Computed values

CdGe2Ir2 in I4/mmm; LDA (remark: without LO-TO splitting); highest-frequency Γ mode without LO–TO splitting: 358 1/cm
Ca2Ni2Zn in Immm, +1.6% biaxial (100) strain at constant perpendicular cell length; r2SCAN (remark: without LO-TO splitting); highest-frequency Γ mode without LO–TO splitting: 212 1/cm